Q: What does PBEsol on HSE06 geometries give for As on Hf's site in monoclinic HfO2 [P21/c] (charge 0, spin 1/2, about C1 symmetry, nucleus: O with 1 As at 1.80 Å and 2 Hf at 2.16 to 2.21 Å, 1.8 Å from the atom with the most spin) (remark: this charge is never the stable one)?
A: The isotropic ¹⁷O HFCC is -38.8 MHz, the oxygen-17 anisotropic hyperfine constant b, defined by A∥ = a + 2b is -14.8 MHz, the ¹⁷O quadrupole coupling constant is -6.57 MHz and the integrated spin magnetization in the atom's Voronoi volume is 0.090 electrons.